Simulation summary

[LDA] SrMgS2O8 (P-3m1): formation energy per atom = -2.5 eV atom⁻¹
[SevenNet-0 (machine-learned potential)] Zr2PtH2 (I4/mmm): bulk modulus B = 151 GPa
[r²SCAN] Ta5Co (C2/m): lowest optical-branch frequency at the BZ center (negative for an imaginary mode) = 108.9 cm⁻¹
[r²SCAN] Ba2Ti3MnAs4O2 (Fmmm) (remark: doubtful): Voigt–Reuss–Hill shear modulus = 28.96 GPa, VRH-averaged elastic modulus E = 77.11 GPa, maximum phonon frequency at Γ (simulation cell) = 516.2 cm⁻¹, Poisson's ratio (Hill) = 0.331, vL (polycrystal) = 4.534 km s⁻¹, vt (polycrystal) = 2.278 km s⁻¹
[PET-OMat-S (machine-learned potential)] Mg2Cd2Se3S (Pmm2): Voigt–Reuss–Hill shear modulus = 34.39 GPa, VRH-averaged elastic modulus E = 87.25 GPa, maximum phonon frequency at Γ (simulation cell) = 247.0 cm⁻¹, mixing enthalpy with respect to Pmmn MgCdS2 and Pmmn MgCdSe2 = 5.050 meV per atom, Poisson's ratio (Hill) = 0.269, vL (polycrystal) = 4.577 km s⁻¹
[vdW-DF-cx] MgCd3SeTe3 (Pmm2): mh* (harmonic average over directions) = 0.209 m_e
[OFR2] titanium monosilicide (TiSi) (P4/mmm), fixed TiAl cell: theoretical E_gap = 0.0 eV [measured: unstrained TiSi (Pnma): band gap 0 eV (metallic, no gap)]
[PET-MAD-S 1.6 (machine-learned potential)] ZrNb2C2 (Immm): lowest optical-branch frequency at the BZ center (negative for an imaginary mode) = 168.3 cm⁻¹
[SCAN] CaCd2O3 (P-3m1): theoretical E_gap = 1.4 eV
[SevenNet-0 (machine-learned potential)] Co3CuAl4 (P4/mmm) (remark: without LO-TO splitting): highest Γ-point phonon frequency = 342 cm⁻¹
[PET-OMat-S (machine-learned potential)] Nb3CrC4 (Pm-3m), biaxially strained by -1% in the (001) plane: lowest optical-branch frequency at the BZ center (negative for an imaginary mode) = 67.77 cm⁻¹
[HSE06] Nb3RuCN2 (Imm2): electronic DOS in a window of about ±0.2 eV centered on the Fermi energy = 0.442 states/eV per atom
[SevenNet-0 (machine-learned potential)] CaRhCoP2 (I-4m2): volume per atom = 15 A^3/atom
[r2SCAN+D3(BJ)] Na2CsNbO4 (I-42m) (remark: without LO-TO splitting): highest Γ-point phonon frequency = 812 cm⁻¹
[PET-OMAD-S (machine-learned potential)] CaY3 (P-6m2): formation energy per atom = 0.0 eV atom⁻¹
[MS-B86bl] In4PN2Sb (P-4m2): formation energy per atom = 0.3 eV atom⁻¹